r2SCAN+D4 with independent particles and r2SCAN+D4's gap, at long wavelengths predicts that SbSeI (P3m1) (gap: own, wavelength: 589, thickness: 500) has a long-wave refractive index by independent particles of 3.53 and a long-wave birefringence by independent particles of 0.377.